Computed values

PET-OMAD-S+D3(BJ) (machine-learned potential) gives a neutral selenium vacancy (site 6 of 8) in ordered Hf0.5Zr0.25Ti0.25Se2 (space group P1) (pure-element reservoirs, 24-atom supercell) a formation enthalpy of 3.2 eV.

HISS predicts that the Zr2S(11-20) surface (space group P-3m1) (thickness t = 10.6 Å) (remark: doubtful: it includes the strain energy of another functional's geometry) has a γ_surf of 1.9 J/m2.